Simulation summary

| Crystal | Space group | System | Functional | Result |
|---|---|---|---|---|
| Hg3AsSe4I | P63mc | at 300 K | r²SCAN+rVV10 | phononic part of the thermal conductivity for heat flow along the crystallographic a axis 0.52 W/m-K; lattice thermal conductivity along [010] 0.52 W/m-K; lattice thermal conductivity along the c axis 0.26 W/m-K |
| HoCrTeO6 | No. 163 | - | r²SCAN+U | 1D u_rms(Ho) at 0 K 0.031 angstrom; 1D u_rms(Cr) at 0 K 0.036 angstrom; 1D u_rms(Te) at 0 K 0.028 angstrom; 1D u_rms(O) at 0 K 0.053 angstrom |
| Rb2AgF5 | No. 123 | - | r2SCAN meta-GGA | max. phonon frequency 579 cm⁻¹; highest LO phonon frequency at Γ 579 cm⁻¹; DOS-weighted average phonon frequency ωav 186 cm⁻¹; Debye characteristic temperature from the first moment of the phonon spectrum 357 K; largest frequency gap in the phonon band structure 54 cm⁻¹; ZPE 34.6 meV per atom |
| W3Se4S2 | No. 187 | - | r²SCAN+rVV10 and r²SCAN | centre wavenumber of the strongest Raman band 254 cm⁻¹; % of total integrated Raman intensity in the dominant peak 47; scattering efficiency per unit path length and solid angle of the strongest Raman peak 1800 ×10⁻⁹ per cm per sr; summed Raman efficiency ΣS_i (all peaks) 3700 ×10⁻⁹ per cm per sr; ⟨ε∞⟩ 10.92 |